Simulation summary

HSE06 run on brownmillerite C2A, Zn_{Al} center (6-fold site), substitution level 1/8 (remark: doubtful: it includes the strain energy of another functional's geometry) finished: substitution energy E_sub = 6.71 eV
PET-OMat-S (machine-learned potential) run on trigonal WNbSi2C4 in P3m1, #156, B_{C} center (next to 1 Si and 3 W), substitution level 1/16 finished: substitution energy E_sub = 0.71 eV
HSE06 run on monoclinic Mo3Ti2Si3 in C2/c, #15, Mn_{Ti} center, substitution level 1/8 (remark: doubtful: it includes the strain energy of another functional's geometry) finished: substitution energy E_sub = 1.57 eV
r²SCAN+rVV10 run on orthorhombic ordered Ga0.875Al0.125As in Cmm2, #35, Ge_{As} center (site 1 of 4), substitution level 1/16 (remark: doubtful) finished: substitution energy E_sub = 1.35 eV
HSE06 run on CaNi4B in P6/mmm, C substituting for B, 1 in 6 (remark: doubtful: it includes the strain energy of another functional's geometry) finished: substitution energy E_sub = 0.92 eV
HSE06 run on K3ZnF6 in I4/m, Ba substituting for K (8-fold site), 1 in 9 finished: substitution energy E_sub = -6.88 eV
PET-OMat-S (machine-learned potential) run on cubic TlLu3C in Pm-3m, #221, La_{Lu} center, substitution level 1/24 finished: substitution energy E_sub = 0.88 eV
r²SCAN+D3(BJ) run on orthorhombic CZSiS (Cu2ZnSiS4) in Pmn2_1, #31, Cd_{Zn} center, substitution level 1/4 finished: substitution energy E_sub = 0.39 eV
r²SCAN+rVV10 run on monoclinic ordered PbSe0.375Te0.625 in P2/m, #10, Sb_{Te} center (site 1 of 3), substitution level 1/10 (remark: doubtful: it includes the strain energy of another functional's geometry) finished: substitution energy E_sub = 1.49 eV
r2SCAN run on SrZn2 in P63/mmc, Cd substituting for Zn (6-fold site), 1 in 24 finished: substitution energy E_sub = -0.05 eV
r²SCAN+SOC run on B2 VRu in Pm-3m, K substituting for V, 1 in 16 (remark: doubtful: it includes the strain energy of another functional's geometry) finished: substitution energy E_sub = 5.15 eV
r2SCAN run on trigonal Al2Ta3Zr3C4 in P3m1, #156, Sn_{Al} center (next to 6 Al, 3 Ta and 3 Zr), substitution level 1/6 finished: substitution energy E_sub = -0.19 eV
PBEsol run on Ni13Au3 in Amm2, Pt substituting for Au (next to 2 Au and 10 Ni), 1 in 6 finished: substitution energy E_sub = -0.59 eV
PBEsol run on tetragonal lanthanum orthovanadate in I4_1/amd, #141, Na_{V} center, substitution level 1/6 (remark: doubtful: two programs disagree under PBEsol) finished: substitution energy E_sub = 9.39 eV
r²SCAN+SOC run on rhombohedral Al6Ge5 in R-3c, #167, As_{Ge} center (6-fold site), substitution level 1/30 (remark: doubtful: it includes the strain energy of another functional's geometry) finished: substitution energy E_sub = 0.11 eV
PBEsol run on M-type LuTaO4 in C2/c, Li substituting for Ta, 1 in 4 finished: substitution energy E_sub = 12.21 eV